Calculated properties

We ran rev-vdW-DF2 on Al(N(CH3)2)3 adsorbed on Al/Ni-terminated NiAl(110) precovered with 2.4 dmap per nm² (1.64 nm² cell, dmap: 1-dimethylamino-2-propoxide) (remark: the surface itself rearranges; the layer rearranges into a higher form than its reference, and a lower one may exist; the layer has a lower arrangement that the search missed) and found that its shortest bond from adsorbate Al to surface Ni is 2.38 Å, its shortest bond from adsorbate Al to surface Al is 2.93 Å, its shortest bond from adsorbate N to surface Al is 2.03 Å, its longest Al-N bond length within the adsorbate is 1.98 Å and its longest C-N bond length within the adsorbate is 1.48 Å.